Computed values

BaMoO3(SeO3) [P21/c, #14] | r²SCAN | bulk modulus: 58 GPa
YNi3Ga4 [P4/mmm] | r²SCAN | states at the Fermi level: 0.55 per eV per atom
Li2CuNiF6 [P21/c, #14] | r2SCAN+U | nearest neighbours (Cu–F): 1.88 Å | nearest neighbours (Li–F): 1.89 Å | nearest neighbours (Ni–F): 1.99 Å
CaAsP2 [P-1] | r²SCAN | absorption of a small sphere in water (400 to 700 nm): 6.4 μm²/μm³ | absorption of a small sphere in water (700 to 1350 nm): 1.0 μm²/μm³